Simulation summary

When the Ba-Au compound BaAu12 (I4/mmm, #139) is calculated with RPBE, the RPBE adsorption energy difference ΔE_H − ΔE_OH is 0.06 eV.
We ran RPBE on the zirconium titanium nitride Zr2TiN2 (Immm, #71) (slab: large) (remark: +0.64 eV on another face) and found that its RPBE adsorption energy difference ΔE_H − ΔE_OH is 0.91 eV.
We ran RPBE on Cu3AsS4 (P-43m, #215) (remark: −1.30 eV and −1.00 eV on other faces) and found that its RPBE adsorption energy difference ΔE_H − ΔE_OH is -1.31 eV.
When the Ti-Mo-Ga compound Ti3MoGa2 (P-3m1, #164) (slab: large) is calculated with RPBE, the RPBE adsorption energy difference ΔE_H − ΔE_OH is 0.98 eV.